Calculated properties

Crystal; Space group; Case; Theory; Remark; ω_max(Γ) [cm⁻¹]
Re4S5Se3; P3m1, trigonal; -; rVV10; without LO-TO splitting; 346
Mg2CdZnO4; Amm2, orthorhombic; -; PBEsol; without LO-TO splitting; 568
CdAuSn; F-43m, cubic; -; SevenNet-0 (machine-learned potential); without LO-TO splitting; 92
Mg3Au2In; P4/mmm, tetragonal; -; r²SCAN; without LO-TO splitting; 269
distrontium silicate (Sr2SiO4); Fddd, orthorhombic; -; HSE06; without LO-TO splitting; 907
LaNaO2; R-3m; on the lattice of LaCuO2; PBEsol; without LO-TO splitting; 713
Ti8Mo2NiPt; I4/mmm; -1.5% biaxial strain in the (100) plane; EAM (force field); without LO-TO splitting; 310
CuAl2-type Ta2Ni; -; biaxially strained by +1.5% in the (001) plane; PET-MAD-S 1.6 (machine-learned potential); without LO-TO splitting; 325